DFT results

LDA run on InTe (Fm-3m), -1% biaxial strain in the (001) plane finished: density = 7.274 g/cm³, mean distance to the nearest neighbour = 3.009 Å, shortest distance from Te to its first shell of neighbours = 3.009 Å, longest distance from Te to its first shell of neighbours = 3.057 Å, strain normal to the (001) plane = 0.593 % [experimental value: unstrained InTe (tetragonal, I4/mcm): density 6.29 g/cm³]
GGA-PBEsol run on hexagonal Y2AlCoO6 (#187) (remark: not the ground state) finished: density = 5.093 g/cm³, mean distance to the nearest neighbour = 1.937 Å, lattice constant a = 3.456 Å, lattice constant c = 11.34 Å, mean distance from the Al site to its 5 nearest neighbours = 1.919 Å